Computed values

cubic cesium lead trifluoride (Pm-3m, No. 221), +2% biaxial strain parallel to (001) by DFT (LDA) -> ΔE vs. the undeformed cell 5.677 meV per atom, average in-plane stress (tensile positive) 2.437 GPa